formula & case & method & remark & result \\
\hline
H interstitial in amorphous In-Ga-Zn-O (In:Ga:Zn = 3:1:2) & - & DD-PBE0 & a learned potential made the glass; not checked against measurements; in r2SCAN it would probably ionise first at some sites & standard deviation over sites of the lowest single-hop migration barrier for H moving between metal atoms, charge state -1 0.41 eV \\
extra ruthenium atom in amorphous SiO2 with an OH content of one group per six Si atoms & mean of per-cell minimum-energy sites & HSE06 on r2SCAN geometries & not checked against measurements; the glass is a bond-switching model & triple donor level (2+/3+) above E_v 0.20 eV; double donor level (+/2+) above E_v 2.68 eV; donor level (0/+) above E_v 4.15 eV; acceptor level (-/0) above E_v 5.67 eV \\
adsorbate-free monoclinic HfO2(001) surface & ordered monolayer of the sulfonic acid C8H18O3S (R-SO3H → RSO3* + H*, R = octyl, H* on a surface anion) & rev-vdW-DF2 & this kind of calculation missed its lab check; at one density or more, includes a rearrangement of the surface & most favorable packing density by energy per molecule (2.53 or 3.79) 2.53 molecules/nm² \\
originally adsorbate-free amorphous Al2O3 following oxygen-to-fluorine exchange (7.2 O removed per nm², 2 F added per O removed) & simulation cell with a 1.11 nm² cross-section parallel to the surface & HSE06//r2SCAN+rVV10 & a rebuilt layer, which a real surface needn't reach; one patch of a glass that a learned potential made; the slab may be too thin & vacuum-level shift ΔE_vac from the unmodified surface, with the slab-interior potential as reference 1.11 eV \\
gaseous [AlH3]2 & name: aluminium trihydride dimer & ωB97M-V//ωB97X-D3(BJ) & - & vertical ionization energy 11.11 eV; adiabatic ionization energy 9.65 eV \\
NiAl(110) with a terrace Br coverage of 4.3 nm⁻² & etch step *AlBr + *Br → AlBr2(g) (the Al is an adatom, and takes Br from the terrace), simulation cell with a 0.92 nm² cross-section parallel to the surface & r2SCAN+rVV10 & - & q_TS(Ni) of the reacting atom (Bader) -1.60 e; q_TS(Al) of the reacting atom (Bader) 1.83 e; q_TS(Br) of the reacting atom (Bader) -0.70 e \\
gaseous SnHEt2 & name: diethylhydridotin & binary-encounter-Bethe (BEB) theory on Hartree-Fock orbitals with an ωB97M-V threshold & not checked against measurements & peak total electron-impact ionisation cross-section 15.9 Å²; electron energy at the ionization cross section maximum 66 eV \\
C2H6 surface species on an WSi2(112) slab (tetragonal, Si-terminated) & - & rev-vdW-DF2 & this method missed its lab check & adsorption energy ΔE_ads (exothermic negative) -0.24 eV; formation energy w.r.t. CH4(g) + H2(g) 0.48 eV \\
second intermediate in the aqueous cleavage of the Si-N bond of Si(NH2)3-NHSiH3 (a cluster model of silicon nitride) by F⁻ & 3 further explicit waters, etchant at 1 mol/L, associative path; at this point: adduct & B3LYP-D4/C-PCM & - & Si–N(leaving group) distance 2.051 angstrom; internuclear separation R(Si–F) of the new bond 1.728 angstrom; angle between the newly formed bond and the leaving-group bond 179 deg \\
Si0.5Ge0.5(100)-(2×1), with one H on each dimer atom & etch step (*Ge)2(*SiH)GeF + HF(g) + H2O(g) → (*Ge)(*SiH)GeF2 + *GeH + H2O(g) (HF breaking the Ge-Ge back bond, with H2O as the proton's relay), 1.22 nm² cell & r2SCAN+rVV10 & one random arrangement of the alloy & Ge-F separation at the saddle point (bond formed in the reaction) 1.81 angstrom; O-H separation at the saddle point (bond formed in the reaction) 1.00 angstrom; Ge-H separation at the saddle point (bond formed in the reaction) 1.83 angstrom; interatomic F-H distance in the activated complex (bond cleaved by the reaction) 1.54 angstrom; interatomic O-H distance in the activated complex (bond cleaved by the reaction) 1.22 angstrom; Ge–Ge distance at the saddle point, bond broken by the reaction 3.23 angstrom \\
the aqueous equilibrium [Zn(H2O)6]²⁺ + CH4N2S ⇌ [Zn(CH4N2S)(H2O)5]²⁺ + H2O & ligand, in any protonation state: thiourea & r2SCAN-D4/SMD//B3LYP-D4 with no outer waters & the same calculation in ωB97M-V/SMD missed its lab check; the method's mean absolute error on like measurements is 8.8 log units & log10 of the stability constant at 25 °C -0.3 \\
gaseous Zr(CF3)(OMe)3 & name: trimethoxo(trifluoromethyl)zirconium & ωB97X-D3(BJ) & - & net Hirshfeld charge on the Zr atom 0.83 e; sum of Hirshfeld atomic charges over the CF3 group -0.30 e; Hirshfeld q(OMe) per ligand -0.17 e \\